Computed values

Pb4S3O, 2D slab / MACE-MPA-0 (machine-learned potential) (remark: doubtful: the cell and its end members may not have kept one structure) / mixing energy relative to isostructural PbO and PbS sheets 56.18 meV/atom